[r2SCAN] MnFeS2 (P-4m2, No. 115): magnetic moment per atom = 0.25 Bohr magnetons per atom
[r2SCAN] Sr3Bi2Mn2O9 (Imm2) (remark: the magnetic order is undecided): magnetic moment per atom = 0.47 Bohr magnetons per atom
[r2SCAN] β-potassium silyl (Pnma, No. 62): magnetic moment per atom = 0.00 Bohr magnetons per atom
[r2SCAN] potassium tetrafluoroindate (KInF4) (Cmcm, No. 63): magnetic moment per atom = 0.00 Bohr magnetons per atom
[r²SCAN+rVV10] CsSiBr3 (Pmn21, No. 31): magnetic moment per atom = 0.00 Bohr magnetons per atom
[r2SCAN] ZrIrP (Imm2, No. 44): magnetic moment per atom = 0.00 Bohr magnetons per atom
[PBE] Ni9As (P-1, No. 2): magnetic moment per atom = 0.36 Bohr magnetons per atom
[HSE06] Cu2BeS2 (Ibam, No. 72): magnetic moment per atom = 0.00 Bohr magnetons per atom